When germanium-II is calculated with HSE06, the calculated band gap is 0.0 eV. When bismuth selenochloride (space group P6₃mc, No. 186) is calculated with r2SCAN+D4, the calculated band gap is 1.6 eV.